crystal & symmetry & case & theory & remark & result \\
\hline
Ti$_{10}$Ge$_3$Si$_3$ & P$\bar{6}$2m & $\mathrm{Al_{Si}}$, 1-in-6 replacement & HISS & - & density of states within about 0.4 eV of the Fermi level 0.388 states/eV per atom \\
Ga6N5Sb & Pm & neutral Ga vacancy (site 3 of 6), 24-atom cell & SOGGA & - & density of states within about 0.4 eV of the Fermi level 0.115 states/eV per atom \\
SrSn3 & R-3m & Y substituting for Sr (site 1 of 2), 1 in 8 & DFT-r2SCAN & doubtful: the cells may differ in a second way, such as a distortion that only some of them made, so their differences needn't come from the stated change & density of states within about 0.4 eV of the Fermi level 0.367 states/eV per atom \\
Heusler GaCo$_2$Hf & - & $\mathrm{Co_{Hf}}$ (q = 0), 32-atom simulation cell & DFT-PBEsol & - & density of states within about 0.4 eV of the Fermi level 0.673 states/eV per atom; spin polarisation near the Fermi level 7.36 %; net spin moment of the cell 10.54 μB; largest spin moment on one atom 1.557 μB \\
La$_2$AsBi & R$\bar{3}$m & $\mathrm{Sn_{Bi}}$, 1-in-7 replacement & mBEEF & - & density of states within about 0.4 eV of the Fermi level 0.315 states/eV per atom \\
Ni$_4$Pd$_5$ & Immm & $\mathrm{Cu_{Ni}}$, dopant: Cu, 12.5% & DFT-PBEsol & - & density of states within about 0.4 eV of the Fermi level 1.429 states/eV per atom; spin polarisation near the Fermi level -52.09 %; net spin moment of the cell 7.945 μB; largest spin moment on one atom 0.827 μB \\
InZn$_2$Ca$_2$ & P4/mbm & $\mathrm{Sn_{In}}$, 1-in-6 replacement & DFT-HSE06 & - & density of states within about 0.4 eV of the Fermi level 0.474 states/eV per atom \\
MnRbAs & P4/nmm & $\mathrm{Mn_{As}}$ (q = 0), 24-atom simulation cell & DFT (LDA) & doubtful: this method may have relaxed the cell to another structure than the given one & density of states within about 0.4 eV of the Fermi level 0.658 states/eV per atom; spin polarisation near the Fermi level 1.43 %; net spin moment of the cell 3.142 μB; largest spin moment on one atom 3.651 μB \\